Simulation summary

tetragonal lead tin oxide (PbSnO2) in P4mm, isolated sheet, 3 layers; rev-vdW-DF2; average nearest-neighbour interatomic distance 2.278 angstrom; out-of-plane distance between the outermost atoms 12.53 angstrom; average spacing between adjacent layers 5.073 angstrom
sudburyite (palladium antimonide), (10-10) facet, 3.5 Å film; LDA; average nearest-neighbour interatomic distance 2.630 angstrom; extent of the slab's atomic coordinates along the surface normal 1.875 angstrom; min. internuclear distance 2.630 angstrom
tetragonal NbAs (niobium arsenide) in I41md, (100) facet, 5.2 Å film; PBE; average nearest-neighbour interatomic distance 2.581 angstrom; extent of the slab's atomic coordinates along the surface normal 3.728 angstrom; min. internuclear distance 2.467 angstrom
matlockite-type ClFSr in P4/nmm, (100) facet, 4.2 Å film; PBE; average nearest-neighbour interatomic distance 2.583 angstrom; extent of the slab's atomic coordinates along the surface normal 3.158 angstrom; min. internuclear distance 2.422 angstrom
trigonal niobium vanadium carbide (NbVC) in P3m1, (11-20) facet, 7.5 Å film; r2SCAN; average nearest-neighbour interatomic distance 2.021 angstrom; extent of the slab's atomic coordinates along the surface normal 6.033 angstrom; min. internuclear distance 1.947 angstrom
monoclinic tungsten titanium carbide (WTi5C6) in C2/m, (100) facet, 6.4 Å film; LDA; average nearest-neighbour interatomic distance 2.093 angstrom; extent of the slab's atomic coordinates along the surface normal 4.334 angstrom; min. internuclear distance 2.050 angstrom
rhombohedral InSbSeTe2 in R3m, isolated sheet, 2 layers; PBE+D3(BJ); average nearest-neighbour interatomic distance 2.895 angstrom; out-of-plane distance between the outermost atoms 16.68 angstrom; average spacing between adjacent layers 9.671 angstrom
L12-ordered Au3Cu, (111) facet, 11.5 Å film; PBEsol; average nearest-neighbour interatomic distance 2.760 angstrom; extent of the slab's atomic coordinates along the surface normal 9.218 angstrom; min. internuclear distance 2.719 angstrom
rhombohedral ordered In0.5Ga0.5Se0.5Te0.5 in R3m, isolated sheet, 3 layers; PBE+D3(BJ); average nearest-neighbour interatomic distance 2.635 angstrom; out-of-plane distance between the outermost atoms 21.94 angstrom; average spacing between adjacent layers 8.355 angstrom
Pd7Ga3 in C2/m, (010) surface, 8.2 Å film; PBE; average nearest-neighbour interatomic distance 2.542 angstrom; extent of the slab's atomic coordinates along the surface normal 6.178 angstrom; min. internuclear distance 2.506 angstrom
r-boron nitride, isolated sheet, 4 layers; rev-vdW-DF2; average nearest-neighbour interatomic distance 1.449 angstrom; out-of-plane distance between the outermost atoms 9.815 angstrom; average spacing between adjacent layers 3.271 angstrom
TiSi (titanium monosilicide), (010) surface slab, about 8 Å thick, with Hf for the outermost Ti; PBEsol; average nearest-neighbour interatomic distance 2.623 angstrom; out-of-plane distance between the outermost atoms 6.723 angstrom; separation between a replacement atom and the closest atom in the rest of the thin film 2.629 angstrom
MgHfN2 in I-42d, (110) surface, 5.1 Å film; PBE; average nearest-neighbour interatomic distance 2.004 angstrom; extent of the slab's atomic coordinates along the surface normal 3.686 angstrom; min. internuclear distance 1.928 angstrom
anti-Ruddlesden–Popper Bi2Ca4O, (100) facet, 7.0 Å film; PBEsol; average nearest-neighbour interatomic distance 2.677 angstrom; extent of the slab's atomic coordinates along the surface normal 4.978 angstrom; min. internuclear distance 2.288 angstrom
orthorhombic vanadium cobalt silicide (VCoSi) in Pnma, (010) facet, 3.5 Å film; PBEsol; average nearest-neighbour interatomic distance 2.212 angstrom; extent of the slab's atomic coordinates along the surface normal 2.367 angstrom; min. internuclear distance 2.171 angstrom
CuAu-type NiPt, (110) facet, 3.8 Å film; PBEsol; average nearest-neighbour interatomic distance 2.516 angstrom; extent of the slab's atomic coordinates along the surface normal 1.849 angstrom; min. internuclear distance 2.516 angstrom